First-principles data

With DFT-HSE06, we obtain for Ga_Sn-F_O in rutile stannic oxide (charge +1, spin 1/2, about Cs symmetry, nucleus: Sn with 6 O at 2.01 to 2.20 Å, 2.2 Å from the atom with the most spin) (remark: the isotropic part lacks core polarization) an isotropic ¹¹⁹Sn hyperfine coupling a of 101 MHz and an axial ¹¹⁹Sn hyperfine coupling b (A∥ = a + 2b) of 4.80 MHz.